{"formula": "Mg3ZnO4", "sg": "C2/m", "xc": "vdW-DF-C09", "reciprocal of the direction-averaged inverse hole effective mass [m0]": 1.216}
{"formula": "ZrAl2SrO6", "sg": "R32", "xc": "r2SCAN", "remark": "doubtful", "reciprocal of the direction-averaged inverse hole effective mass [m0]": 1.931}
{"formula": "PbZnCd3SeTe4", "sg": "C222", "xc": "rSCAN", "remark": "doubtful", "reciprocal of the direction-averaged inverse hole effective mass [m0]": 0.532}
{"formula": "β-quartz silicon(IV) oxide", "case": "+2% isotropic strain within the (0001) plane", "xc": "PBEsol", "remark": "doubtful", "reciprocal of the direction-averaged inverse hole effective mass [m0]": 2.463}
{"formula": "Na3RbO2", "sg": "P-3m1", "case": "in the unit cell of RbAg3O2", "xc": "r²SCAN+D3(BJ)", "reciprocal of the direction-averaged inverse hole effective mass [m0]": 1.159}
{"formula": "Ba2AsTaO6", "sg": "Fm-3m", "xc": "PBE", "reciprocal of the direction-averaged inverse hole effective mass [m0]": 0.338}
{"formula": "Zn2ScKF8", "sg": "Cm", "xc": "WC", "reciprocal of the direction-averaged inverse hole effective mass [m0]": 5.834}
{"formula": "TiZrSnBaO6", "sg": "F-43m", "xc": "PBEsol", "reciprocal of the direction-averaged inverse hole effective mass [m0]": 0.813}
{"formula": "Hf2CaBaO6", "sg": "I-42m", "xc": "PBEsol", "reciprocal of the direction-averaged inverse hole effective mass [m0]": 1.232}
{"formula": "Al2YLaO6", "sg": "Imm2", "xc": "revTPSS", "remark": "doubtful", "reciprocal of the direction-averaged inverse hole effective mass [m0]": 1.603}
{"formula": "In8P5As3", "sg": "Pm", "xc": "r2SCAN", "reciprocal of the direction-averaged inverse hole effective mass [m0]": 0.109}
{"formula": "Zn2HfSiO6", "sg": "R3", "xc": "PBE", "reciprocal of the direction-averaged inverse hole effective mass [m0]": 1.293}
{"formula": "Pb2Zr2SrBa3O12", "sg": "I4mm", "xc": "PBEsol", "remark": "doubtful", "reciprocal of the direction-averaged inverse hole effective mass [m0]": 0.764}
{"formula": "KSbS2", "sg": "C2/c", "case": "[001], [010] shear strain component = +3.38%", "xc": "BLYP", "reciprocal of the direction-averaged inverse hole effective mass [m0]": 0.978}
{"formula": "Ga2In2S3Se", "sg": "P3m1", "xc": "PBE+D3(BJ)", "reciprocal of the direction-averaged inverse hole effective mass [m0]": 0.284}
{"formula": "In2GaAlO6", "sg": "R3", "xc": "PBEsol", "reciprocal of the direction-averaged inverse hole effective mass [m0]": 1.911, "VRH shear modulus G [GPa]": 82.88, "Hill-averaged Young's modulus [GPa]": 217.6, "c11 [GPa]": 338.1, "c12 [GPa]": 157.1}
{"formula": "Ag3PS4", "sg": "I-42m", "xc": "PBEsol", "remark": "doubtful", "reciprocal of the direction-averaged inverse hole effective mass [m0]": 0.765}
{"formula": "MoWS2Se2", "sg": "P-6m2", "xc": "LDA", "reciprocal of the direction-averaged inverse hole effective mass [m0]": 0.706}
{"formula": "cesium tetrabromopalladate (Cs2PdBr4)", "sg": "P4/mmm", "xc": "PBE", "remark": "doubtful", "reciprocal of the direction-averaged inverse hole effective mass [m0]": 4.815}
{"formula": "ZrHfLaNaO6", "sg": "F-43m", "case": "in the unit cell of NaLaHfTiO6", "xc": "r2SCAN", "remark": "doubtful", "reciprocal of the direction-averaged inverse hole effective mass [m0]": 1.384}
{"formula": "magnesium metagermanate (MgGeO3)", "sg": "R32", "case": "-0.8% isotropic strain within the (11-20) plane", "xc": "PBE", "remark": "doubtful", "reciprocal of the direction-averaged inverse hole effective mass [m0]": 2.442}
{"formula": "cubic double perovskite barium yttrium niobate", "case": "+1% isotropic strain within the (111) plane", "xc": "LDA", "remark": "doubtful: the result may have an error that comes from the set-up or the analysis", "reciprocal of the direction-averaged inverse hole effective mass [m0]": 1.452}
{"formula": "y-YPS", "case": "+2% axial strain in the [100] direction", "xc": "PBE", "reciprocal of the direction-averaged inverse hole effective mass [m0]": 4.628}
{"formula": "octalithium plumbate (Li8PbO6)", "sg": "R-3", "xc": "WC", "remark": "doubtful", "reciprocal of the direction-averaged inverse hole effective mass [m0]": 1.567}
{"formula": "hafnium zirconate (HfZrO4)", "sg": "Pmmn", "case": "-2% isotropic strain within the (001) plane", "xc": "PBEsol", "reciprocal of the direction-averaged inverse hole effective mass [m0]": 1.137, "strain energy [meV atom⁻¹]": 17.34, "⟨σ_∥⟩ (tension positive) [GPa]": -12.63}
{"formula": "rutile tin(IV) oxide", "sg": "P4_2/mnm", "case": "uniaxial [001] strain of +3%, laterally clamped", "xc": "PBEsol", "remark": "doubtful", "reciprocal of the direction-averaged inverse hole effective mass [m0]": 1.385}
{"formula": "GaInCdSe4", "sg": "I-4", "case": "-4.5% isotropic strain within the (110) plane", "xc": "PBE+SOC", "reciprocal of the direction-averaged inverse hole effective mass [m0]": 0.226}
{"formula": "AlGaScN3", "sg": "I4mm", "case": "-3% isotropic strain within the (001) plane", "xc": "MS2", "reciprocal of the direction-averaged inverse hole effective mass [m0]": 0.331, "strain energy [meV atom⁻¹]": 26.75, "⟨σ_∥⟩ (tension positive) [GPa]": -15.02}
{"formula": "MgZn3Cl8", "sg": "Immm", "xc": "PBEsol", "reciprocal of the direction-averaged inverse hole effective mass [m0]": 1.384}
{"formula": "Na2TaNbO6", "sg": "Pm", "xc": "PBEsol", "remark": "doubtful", "reciprocal of the direction-averaged inverse hole effective mass [m0]": 1.681}
{"formula": "ZnCdMgS3", "sg": "P3m1", "case": "+1.2% isotropic strain within the (0001) plane", "xc": "r²SCAN+D3(BJ)", "reciprocal of the direction-averaged inverse hole effective mass [m0]": 0.566}
{"formula": "ScGaAl2N4", "sg": "Pm", "case": "+1.5% biaxial strain in the (010) plane", "xc": "r2SCAN", "remark": "doubtful", "reciprocal of the direction-averaged inverse hole effective mass [m0]": 1.387}